Simulation summary

We ran r2SCAN on strontium magnesium nitride (SrMg$_{2}$N$_{2}$) (P$\bar{3}$m1) and found that its POP share of the total hole scattering rate at room temperature (pure crystal) is 88 %, its hole conductivity σ$_{p}$ from AMSET (10¹⁹ holes/cm³, 300 K) is 20 S/cm and its hole mobility at p = 10¹⁹ cm⁻³ and 300 K (AMSET) is 13 cm²/Vs. When potassium tantalum telluride (KTaTe$_{2}$) (P$\bar{6}$m2) is calculated with HSE06+D3, the net magnetic moment μ is 0.0 μB/atom. When the Li-Au-Sn compound LiAuSn (P6$_{3}$/mmc) is calculated with r2SCAN, the smallest principal plasma frequency ħω_p is 5.64 eV. When VO(OH)2 (duttonite, C2/c) is measured, the density is 3.24 g/cm³. We ran r2SCAN+rVV10 on VO(OH)2 (Amm2) and found that its ρ$_{calc}$ is 3.37 g/cm^3, its energy relative to the most stable decomposition products is 10 meV/atom and its cohesive energy (E$_{coh}$) is 4.89 eV/atom.